DFT results

Compound, System, Functional, Remark, Most negative stable charge state [e]
monoclinic hafnium dioxide, N(i) center, HSE06, N_i(-3) can rearrange into a lower defect; the host may rearrange around N_i(-3); N_i can rearrange into a lower defect; shallow levels aren't counted, -3